{"formula": "Ti₂Rh₃Cu", "sg": "P-3m1", "xc": "PET-OMat-S (machine-learned potential)", "bulk modulus [GPa]": 185}
{"formula": "CuInSiTe4", "sg": "I-4", "case": "Cd substituting for In, 1 in 5", "xc": "DFT (r2SCAN)", "energy of substitution [eV]": 0.5}
{"formula": "M'-type GdTaO₄", "xc": "OFR2", "largest atomic spin magnetic moment [Bohr magnetons]": 6.649}
{"formula": "Ti3Au5", "sg": "P4/mmm", "case": "(110) surface, 4.8 Å film", "xc": "hybrid DFT (HSE06)", "work function Φ [eV]": 4.4}
{"formula": "C38-type MnAlGe", "case": "Li incorporated on the Ge sublattice, sublattice concentration 1/8", "xc": "DFT (r2SCAN)", "electronic density of states near the Fermi level (within about 0.4 eV) [states/eV per atom]": 0.345, "spin polarization P close to the Fermi level [%]": 12.33, "net μ_spin per cell [Bohr magnetons]": 18.45, "largest atomic spin magnetic moment [Bohr magnetons]": 2.570}
{"formula": "Hf₃Ni₂SiGe₃", "sg": "Cm", "xc": "PET-OMat-S (machine-learned potential)", "ΔEf [eV/atom]": -0.6}
{"formula": "MgSO4", "sg": "I-4", "case": "(100) surface, 5.2 Å film", "xc": "hybrid DFT (HSE06)", "surface energy [J/m²]": 0.3}
{"formula": "HfRhPtIn", "case": "(100) thin film, thickness of about 8 Å, with substitution of the outermost In by Ga", "xc": "DFT-PBEsol", "average distance from each atom to its closest neighbor [Å]": 2.662, "separation of the outermost nuclei along the surface normal [Å]": 6.435, "first-neighbor distance from a substitutional site to the film's host atoms [Å]": 2.700}
{"formula": "Zr2MnCu", "sg": "P4/mmm", "case": "(110) surface, 4.5 Å film", "xc": "DFT-PBEsol", "surface energy [J/m²]": 1.7}
{"formula": "(100) TiSbTe surface", "sg": "Immm", "case": "film 11.1 angstroms in thickness", "xc": "DFT (r2SCAN)", "calculated VBM–CBM gap [eV]": 0.0}
{"formula": "K2TiBr4I2", "sg": "C2/m", "case": "(001) surface, 6.2 Å film", "xc": "rev-vdW-DF2", "ionization potential (IP) [eV]": 6.1}
{"formula": "(100) CaRhSiN surface", "sg": "P4/nmm", "case": "film 7.7 angstroms in thickness", "xc": "DFT-PBEsol", "surface energy [J/m²]": 1.5}
{"formula": "CrB-type VB", "xc": "LDA (VWN)", "electronic density of states near the Fermi level (within about 0.2 eV) [states/eV per atom]": 0.306, "average band velocity magnitude at EF [10⁵ m/s]": 3.976}
{"formula": "Ti7CuAl6", "sg": "P2/m", "xc": "hybrid DFT (HSE06)", "electronic density of states near the Fermi level (within about 0.4 eV) [states/eV per atom]": 0.631}
{"formula": "WC-type MoC", "case": "Cr incorporated on the Mo sublattice, sublattice concentration 1/18", "xc": "DFT-PBEsol", "energy of substitution [eV]": 0.6}
{"formula": "Cd₂InSbO₆", "sg": "R3", "case": "neutral Sb antisite on the Cd site (6-fold site), supercell size: 30 atoms, reference: pure elements", "xc": "DFT-PBEsol", "energy of formation [eV]": 0.8}